Calculated properties

Formula & Case & Method & Remark & Log10 of the net rate per site in s⁻¹, ignoring competing reactions (150 °C) & Log10 of the net rate per site in s⁻¹, ignoring competing reactions (250 °C) & Log10 of the net rate per site in s⁻¹, ignoring competing reactions (350 °C) \\
\hline
non-crystalline HfO$_2$ with 6.7 surface OH groups per square nanometer & reaction Hf(NMe2)4 → HfC8H24N4(H)* (in which the surface's O-H bond parts, with what it took from the surface in brackets; Hf(NMe2)4 = tetrakis(dimethylamido)hafnium) at a full inhibitor layer of butanoic acid (bound by nPrCOOH + OH* → C4H7O2* + H2O; 5.0 per nm²), 10 Pa gas pressure, 1.19 nm² cell & transition-state theory on HSE06-D3(BJ)//r2SCAN+rVV10 & not checked against measurements; a higher saddle may lie on the way; a product has no bond to the surface, and might desorb; a surface atom is drawn up, over an unknown barrier; an unconfirmed saddle; one patch of a glass that a learned potential made; the product can fall back, so it assumes a further step that takes 1 s; with estimated vibrations & -54.2 & -47.8 & -43.5 \\